First-principles data

Compound; Space group; System; Theory; Remark; Substitution energy E_sub [eV]
hexagonal Ni3In; -; substitutional magnesium impurity at the nickel site, 1/18 substitution; HSE; doubtful: it includes the strain energy of another functional's geometry; -0.1
ZrFeCo4; F-43m; Zn substituting for Fe, 1 in 4; PET-OMat-S (machine-learned potential); -; -0.3
SnGeSi4; Pm; Ga substituting for Si (site 4 of 8), 1 in 16; DFT-LDA; doubtful: it includes the strain energy of another functional's geometry; -0.1
Sc4CuTe; P21/m; S substituting for Te, 1 in 4; PET-OMAD-S (machine-learned potential); -; -0.8
monoclinic CrWN2; Cm, monoclinic; substitutional indium impurity at the chromium site, 1/8 substitution; GGA-PBEsol; -; 3.3
Hf6PdAs2; P31m; Ta substituting for Hf (4-fold site), 1 in 18; HSE; -; 0.5
orthorhombic Cd2Zn2S3Se; Amm2, orthorhombic; substitutional phosphorus impurity at the sulfur site (site 2 of 2), 1/12 substitution; DFT-LDA; doubtful: it includes the strain energy of another functional's geometry; 2.4
tetragonal CaCoSi; P4/nmm, tetragonal; substitutional manganese impurity at the cobalt site, 1/8 substitution; r2SCAN+rVV10; -; 0.8
TmIr2; Fd-3m; Ca substituting for Tm, 1 in 8; GGA-PBEsol; -; 0.7
tetragonal Ti2NbAl5; I4/mmm, tetragonal; substitutional gallium impurity at the aluminum site (next to 8 Al and 4 Nb), 1/25 substitution; r2SCAN+rVV10+SOC; -; 0.1
monoclinic Ba2In2O5; C2/c, monoclinic; substitutional lead impurity at the indium site, 1/8 substitution; SG4; -; 1.6
rhombohedral In5Te2Se2S; R3m, rhombohedral; substitutional chlorine impurity at the sulfur site, 1/4 substitution; PET-OMat-S (machine-learned potential); -; -0.8
monoclinic Cd3Hg4ZnS8; Pm, monoclinic; substitutional gallium impurity at the cadmium site (site 3 of 3), 1/6 substitution; SG4; doubtful: it includes the strain energy of another functional's geometry; 0.6
hexagonal GaSe; P-6m2, hexagonal; substitutional magnesium impurity at the selenium site (site 2 of 2), 1/16 substitution; PET-OMat-S (machine-learned potential); doubtful: it includes the strain energy of another functional's geometry; 2.5
Pd2P2O7; C2/c; Ga substituting for Pd (site 2 of 2), 1 in 8; r2SCAN+rVV10; doubtful: it includes the strain energy of another functional's geometry; -2.6
tetragonal IrAl2O6; P42/mnm, tetragonal; substitutional mercury impurity at the aluminum site, 1/8 substitution; r2SCAN+SOC; -; 9.3
La2Cu2O5; Cm; N substituting for O (5-fold site), 1 in 20; SevenNet-0 (machine-learned potential); -; 3.6
MgPt7Sb2P2; C2/m; Sn substituting for Sb, 1 in 8; GGA-PBEsol; -; 0.0
tetragonal Y2Pt5Si2; P4/mmm, tetragonal; substitutional titanium impurity at the yttrium site (12-fold site), 1/8 substitution; PET-MAD-S 1.6 (machine-learned potential); -; 1.4
Zr6FeGa2; P-62m; Ge substituting for Ga, 1 in 6; PET-MAD-S 1.6 (machine-learned potential); -; -0.7
chalcopyrite ZnSnP2; I-42d; S substituting for P, 1 in 16; HSE; doubtful: it includes the strain energy of another functional's geometry; 0.6
SrSnO3; Imma; Re substituting for Sr, 1 in 8; MS-B86bl; doubtful: it includes the strain energy of another functional's geometry; 9.3
hexagonal Nb3S4; P63/m, hexagonal; substitutional tin impurity at the niobium site, 1/12 substitution; HSE; -; 3.9
monoclinic HfTi5N4O6; Cm, monoclinic; substitutional silicon impurity at the nitrogen site (site 1 of 4), 1/12 substitution; HSE; doubtful: it includes the strain energy of another functional's geometry; 6.1
cubic VIr3; Pm-3m, cubic; substitutional arsenic impurity at the iridium site, 1/24 substitution; MACE-MPA-0 (machine-learned potential); -; 1.8
trigonal Cd5HgS2Te4; P3m1, trigonal; substitutional arsenic impurity at the tellurium site (site 4 of 4), 1/12 substitution; r²SCAN; -; 1.2
tetragonal CaMgSb; I4/mmm, tetragonal; substitutional scandium impurity at the calcium site, 1/18 substitution; PET-OMat-S (machine-learned potential); -; 0.5
A15 V3Pt; Pm-3n; Sn substituting for Pt, 1 in 8; HSE; -; 1.5
tetragonal La4PdAg3; P4/mmm, tetragonal; substitutional zinc impurity at the palladium site, 1/4 substitution; GGA-PBEsol; -; 0.8
BaCaZn2Ga2; P-3m1; Tl substituting for Ga, 1 in 8; r²SCAN; -; 0.2
chalcopyrite CuGaTe2; -; substitutional bismuth impurity at the copper site, 1/8 substitution; r2SCAN+D3(BJ)-ATM; doubtful; 3.1
monoclinic ordered Hg0.5Zn0.5Te; P2, monoclinic; substitutional gallium impurity at the zinc site (site 2 of 2), 1/6 substitution; HSE; doubtful; 1.2